Formula; Space group; Case; Method; Remark; Result
an O vacancy with added NH near the interface of amorphous SiO2 on amorphous InGaZnO4; -; 2.2 Å into the amorphous InGaZnO4 from interface 1; HISS; "one site in one model; a metastable level in HSE06; the passivant doesn't stay bonded at the defect; the defect moves or rebonds away from this site; includes a wider rearrangement of the stack; an unsure charge correction; the same calculation in HSE06 missed its lab check"; "ε(+5/+4) − E_VBM, a-InGaZnO₄ 2.04 eV; ε(+4/+3) − E_VBM, a-InGaZnO₄ 2.44 eV"
Mo/O/Mo sandwich with bcc (001) leads and an O coverage of 45.3 atoms/nm²; -; stack given from the bottom upwards, close-packed rows aligned; PBEsol + Landauer transport; "the same calculation in r2SCAN missed its lab check on sharp joins of pure metals; an idealized interface; its magnetic state is unsure; a lower structure may exist"; "area-normalized resistance 10.7 fΩ m²; average reflection probability R 93.2 %; area-normalized Landauer conductance 0.08726 ×10¹⁵ S/m²"
sapphire (alumina); -; yttrium–vacancy defect pair (Y_Al–V_O), global-minimum configuration found for each charge state; DFT (r2SCAN); not checked against measurements; "lowest diagonal component of the elastic dipole tensor in its principal axes, for charge state +2 and a Fermi level at the valence band edge (positive if it swells the crystal) 9.3 eV; middle principal elastic dipole moment at charge +2, Fermi level at VBM (sign convention: positive expands the crystal) 13.6 eV; most positive principal value of the elastic dipole tensor for charge state +2, Fermi level pinned at the VBM (positive for an expansive defect) 35.5 eV"
β-Si₃N₄(0001) surface with 6.0 NH₂ groups and 6.0 NH groups per nm²; -; "etch step (*N)2SiF2 + PF5(g) → (*N)SiF3 + *N(PF4) (PF5 breaking the Si-N back bond; once the site has reacted with 1 HF; the site also has a dative bond to *NH2), A_cell = 1.50 nm²"; r2SCAN+rVV10; -; "energy of the highest occupied state of the initial slab, referenced to vacuum -4.58 eV; lowest unoccupied level of the slab relative to the vacuum level before reaction -0.71 eV; vacuum-referenced energy of the slab's highest occupied state after reaction and desorption of any volatile product -5.13 eV; E_LUMO of the reacted slab (E_vac = 0, any gas product removed) -0.90 eV"
Si–O bond scission in Si(OSiH₃)F₂-OSiH₃, a molecular model of SiO₂, via acidic hydrolysis with H₃O⁺ in water; -; 4 additional explicit H₂O, etchant at 1 mol L⁻¹, associative reaction path; ωB97M-V/SMD//B3LYP-D4; "this method missed its lab check; the change with temperature is unreliable; probably too high, as the hydronium must stay beside the bond"; "Gibbs free energy barrier at 80 °C (largest rise from the reactants or any preceding minimum) 76.6 kJ mol⁻¹; per-bond log10 TST rate (rate in s⁻¹) for 1 M etchant at T = 80 °C 1.5; Gibbs free energy barrier at 160 °C (largest rise from the reactants or any preceding minimum) 93.2 kJ mol⁻¹; per-bond log10 TST rate (rate in s⁻¹) for 1 M etchant at T = 160 °C 1.7"
GaN(0001) with three F for every four top Ga atoms; -; ligand transfer F* + TiCl4 → Cl* + TiFCl3, which hands Cl to a top Ga atom (originally bonded to 3 N and 3 F), 1.40 nm² slab cell; rev-vdW-DF2//r2SCAN+rVV10; "r2SCAN+rVV10 missed its lab check on barriers; a higher saddle may lie on the way; a lower path may exist; a more strongly bound state lies off this path; other bonds change too; the polar slab has an unscreened field; the saddle may be that of another motion"; overall barrier height with desorption, max(E_j − E_i) for state j after state i 1.45 eV
clean Pt(111); -; "surface Pt atom (bonded to 9 Pt, and to C of the adsorbate; 0.2 Å above the adsorbate-free surface's top heavy atom) beside the adsorbed product of the step AlMe2* → AlMe* + Me* (earlier: AlMe3 monomer dissociates at its bond to Me), adsorbed at an areal density of 0.94/nm²"; r2SCAN on r2SCAN+rVV10 geometries; "one Me had left the Al atom beforehand, which the equation doesn't show; the program warned about the relaxation's electronic state; the product may have lower forms"; "ground-state partial charge on Pt from Bader analysis 0.06 e; final-state Bader charge of Pt, including the core-hole charge 0.08 e"
the reaction CHCHCHCHCH* → CHCHCHCHC* + H* on Si-terminated Mo5Si3(110); -; -; RPBE//rev-vdW-DF2; not checked against measurements; reaction energy with each species adsorbed separately -0.16 eV
cubic BAs; F-43m; Au on B's site; DD-RSH-CAM; -; "nearest-neighbour distance d_NN of Au (neighbour: As), charge +1 2.34 Å; distance of the Au atom from the lattice site, charge +1 0.14 Å; nearest-neighbour distance d_NN of Au (neighbour: As), charge 0 2.34 Å; distance of the Au atom from the lattice site, charge 0 0.11 Å"
the gas-phase dissociative electron attachment e⁻ + Se(NH2)(NEt2) → Se(NH2)⁻ + NEt2; -; -; r2SCAN-D4//ωB97X-D3(BJ); not checked against measurements; minimum energy thermochemically required for the reaction at 0 K 0.41 eV
reaction Co(tmeda)Cl2* → Co(CH3N(CH2)CH2CH2N(CH3)CH3)Cl2* + H* on Co/Si-terminated CoSi(100) precovered with 6.4 Cl per nm²; -; 1.56 nm² cell, tmeda: tetramethylethylenediamine; optB88-vdW//rev-vdW-DF2; "the same calculation in rev-vdW-DF2 missed its lab check on clean surfaces' barriers; the barrier may be too low, as DFT didn't follow the whole path"; reaction barrier measured from the adsorbed reactant 1.39 eV
an antiparallel bilayer of GaSe-type AlSe on ZrS2 in AbC AccA stacking; -; sites lettered from the bottom, anions in capitals, strained to a common lattice; HSE06 on r2SCAN+rVV10 geometries; not checked against measurements; "VBM energy at 0.28 of the way from Γ to K, with the vacuum level above the slab set to zero -6.341 eV; layer 1 character of the valence-band maximum (bottom layer = 1) 9 %; layer 2 character of the valence-band maximum (bottom layer = 1) 91 %; M-valley conduction band edge E_c relative to the vacuum level on the upper side -5.026 eV; contribution of layer 1 from the bottom to the conduction band minimum 99 %; contribution of layer 2 from the bottom to the conduction band minimum 1 %"
aluminum nitride (AlN); -; titanium-for-aluminum substitution (Ti_Al), charge -1, spin 1, about C3v symmetry, nucleus: Al with 4 N at 1.85 to 1.92 Å, 2.93 Å from the atom with the most spin, mean of 3 alike; hybrid DFT (HSE06); the sign means little, as η is near 1; "²⁷Al nuclear quadrupole coupling constant (NQCC) -1.86 MHz; asymmetry parameter η 0.90"
hexagonal La2O3; P-3m1; Fe on La's site, charge 0, spin 5/2, about C3v symmetry, nucleus: Fe with 4 O at 1.90 to 1.93 Å, part of the defect and with the most spin; hybrid DFT (HSE06); "transition-metal guests' couplings missed their lab check; the orbital term is left out, and may be large"; "⁵⁷Fe isotropic HFC constant -16.1 MHz; axial component T of the ⁵⁷Fe hyperfine tensor (A∥ = a_iso + 2T) -0.02 MHz"
amorphous Ga2O3; -; "O atom (bonded to 3 Ga; 2.21 Å from the defect) at interstitial H (charge -1; as a hydroxyl; nearest metals Ga at 2.4 Å, Ga at 2.6 Å, Ga at 2.8 Å, Ga at 2.8 Å and Ga at 2.9 Å)"; LAK on r2SCAN geometries; "such values missed their lab check; a learned potential made the glass; metals trap two of the electrons"; oxygen-17 quadrupolar coupling C_Q 4.44 MHz
adsorbed P atom on TaSi₂(101̄2) with Si termination; -; phosphorus in the energetically favored site, area density 1.0 nm⁻²; rev-vdW-DF2; -; "perpendicular height of phosphorus measured from the outermost atoms of the clean surface 0.75 Å; P–Si nearest-neighbour distance 2.24 Å; P–Ta nearest-neighbour distance 2.65 Å; atoms-in-molecules (AIM) charge of phosphorus -1.01 e"
tin dioxide (SnO₂); P4₂/mnm; rutile type, shear system (010)[001], other stress components held at zero; DFT (r2SCAN); on a k-mesh that may miss the band edges; "theoretical E_g at 38.5% strain in shear 1.45 eV; theoretical E_g at 42% strain in shear 1.37 eV; theoretical E_g at 43.8% strain in shear 1.32 eV; theoretical E_g at 45.5% strain in shear 1.27 eV; theoretical E_g at 47.2% strain in shear 1.22 eV; theoretical E_g at 49% strain in shear 1.15 eV"
a shorted capacitor of polar (Pca21) ZrO2 (001) between Ti-ended TiN(111) electrodes; -; 8 cation planes thick, rock-salt TiN strained to fit the film, abrupt single-domain model, polarization counted from cubic fluorite, with 1/2 H added for each outermost cation at its top interface; LDA on r2SCAN+rVV10 geometries; not checked against measurements; net energy change on reversing the polarization from down to up -0.13 J/m2
In-Ga-O in the amorphous phase (In:Ga at. ratio 1:5); -; O atom (bonded to 2 In and 1 Ga at 1.88 to 2.09 Å), sample 3, generated by quenching, no defect introduced; LAK on r2SCAN geometries; "such values missed their lab check; a learned potential made the glass"; oxygen-17 quadrupolar coupling C_Q 5.66 MHz
(111)-oriented polar orthorhombic HfO₂ (space group Pca2_1) between short-circuited (0001)-oriented ruthenium electrodes; -; 6 cation planes thick, hcp Ru strained to fit the film, abrupt single-domain model, polarization counted from cubic fluorite, with 1 O added for each outermost cation at its top interface, at the top electrode; RPBE on r2SCAN+rVV10 geometries; "the same calculation in r2SCAN+rVV10 missed its lab check; includes any change in the interface's bonding"; Δφ_Bn on switching P from pointing toward the electrode to pointing away from it -0.09 eV
monoclinic HfO₂ of space group P21/c doped with Y at a 6.25% cation-site fraction and H at a 3.12% anion-site fraction; -; no applied stress, one SQS realization with cell contents Hf₃₀Y₂O₆₂H₂; r2SCAN+rVV10; not checked against measurements; mean electronic dielectric constant 4.54
zirconium disilicide (ZrSi₂); Cmcm; Heᵢ migration; r2SCAN+rVV10 on rescaled r2SCAN geometries; "not checked against measurements; reaching this path from the most stable site may cost more"; "classical (010) in-plane migration barrier (no ZPE) 1.51 eV; diffusion barrier in the (010) plane with r2SCAN zero-point correction 1.46 eV"
the reaction Ir(chd)* → Ir(cyclo[CH2CHCHCHCHCH])* + H* on Ir(100); -; chd: 1,3-cyclohexadiene; RPBE//rev-vdW-DF2; this method puts whole depositions too far uphill; reaction energy with each species adsorbed separately -0.26 eV
dried a-SiO₂ with strained, exposed Si atoms and 1.4 free OH groups per nm²; -; Si atom (bonded to 4 O) of intact adsorbed Si(OEt)4, adsorbed at an areal density of 0.69/nm²; r2SCAN ΔSCF on r2SCAN+rVV10 geometries; "not checked against measurements; one small patch, and a learned potential made the glass; the surface is metastable, as it has a lower form; at best metastable, as a reacted form is lower"; "core-level Si 2p3/2 binding-energy shift (relative to Si bonded to 4 O in gaseous Si(OEt)4) 1.50 eV; initial-state part of the Si 2p3/2 shift (relative to Si bonded to 4 O in gaseous Si(OEt)4) 2.17 eV; final-state (screening) part of the Si 2p3/2 shift (relative to Si bonded to 4 O in gaseous Si(OEt)4) -0.67 eV"
cubic strontium titanate; -; rhodium-for-strontium substitution (Rh_Sr), chemical potentials referenced to the elemental phases; rev-vdW-DF2 with HSE06 band edges; not checked against measurements; "defect formation enthalpy with the Fermi energy at midgap 7.06 eV; favoured charge state with the Fermi energy at the middle of the band gap 1 e"
acetic acid adsorbed on bare amorphous HfO2; -; coverage 0.84 per nm², reacted: split into C2H3O2 (on Hf) and H (on O), 1 O-H bond opened; r2SCAN+rVV10; "not checked against measurements; one small patch, and a learned potential made the glass; other products may be lower"; energy of reactive adsorption from the gas phase, negative for exothermic adsorption -2.67 eV
protonolysis reaction SiH(OCH₃)₃(g) + H₂(g) → SiH₂(OCH₃)₂(g) + CH₃OH(g); -; -; transition-state theory with Eckart tunneling on PW6B95-D3(BJ)//ωB97X-D3(BJ); the same calculation in ωB97M-V missed its lab check on rates; "log10 k_HPL at 100 °C (k in cm³/molecule/s) -42.7; log10 k_HPL at 200 °C (k in cm³/molecule/s) -36.4; log10 k_HPL at 300 °C (k in cm³/molecule/s) -32.2; log10 k_HPL at 400 °C (k in cm³/molecule/s) -29.3"
dissociation of adsorbed CH₃CH₂CHC into adsorbed CH₃CHCHC and H on the Co/Si-terminated CoSi₂(110) surface; -; -; r2SCAN+rVV10//rev-vdW-DF2; the same calculation in rev-vdW-DF2 missed its lab check; reaction barrier measured from the adsorbed reactant 0.68 eV
planar-constrained hexagonal h-Zn₀.₆₇Mg₀.₃₃O doped with Zr on 4.17% of cation sites and charge-balanced by 4.17% cation vacancies; -; no applied stress, one SQS realization with cell contents Zn₂₈Mg₁₆Zr₂O₄₈; HSE06 on r2SCAN+rVV10 geometries; not checked against measurements; "valence-band maximum relative to that of the wurtzite phase, aligned at the anions 0.08 eV; conduction band minimum relative to that of the wurtzite phase, anion-aligned 0.07 eV"
2H-tungsten diselenide; P6₃/mmc; niobium–oxygen defect pair (Nb_W–O_Se), 2H polytype, at the measured lattice, charge -1, Cs symmetry, local vibrational mode: the 2nd highest of 5; DFT (r2SCAN); -; "fraction of the mode's kinetic energy localized on the defect's O atom 0.95; inclination to the c axis of the motion of the oxygen atom in the defect 90 deg"
indium phosphide (InP); -; indium-on-phosphorus antisite defect (In_P), charge -2, atom: P with 4 In at 2.52 to 2.59 Å, 4.3 Å from the defect; DFT (r2SCAN); -; "ground-state q_Bader(P) -0.83 e; Bader charge difference Δq of P (defective minus pristine crystal) -0.01 e"
monolayer GaSe-type AlS on a polar monolayer of α-In2Se3-type Ga2S3; -; 1×1 on 1×1 cells, the polar layer strained to fit; r2SCAN+rVV10; not checked against measurements; "biaxial strain of the α-In2Se3-type Ga2S3 layer -0.99 %; magnitude of the electrostatic potential drop across a lone α-In₂Se₃-type Ga₂S₃ layer on this lattice 1.626 V; biaxial strain of the GaSe-type AlS layer 0.00 %"